First-principles data

CdPb4S4Se (space group R3m) / GW (G0W0@r2SCAN) / computed E_gap 0.94 eV
Ti2ZrSe5Te (space group P3m1), -3% biaxial strain in the (0001) plane / optPBE-vdW / computed E_gap 0.00 eV
La3Te4 (space group I-43d), under uniaxial strain of +1% in the [110] direction / HSE06 / computed E_gap 0.00 eV
C6H8N2O3 (space group C2/c), at 3 GPa / rVV10 / computed E_gap 2.98 eV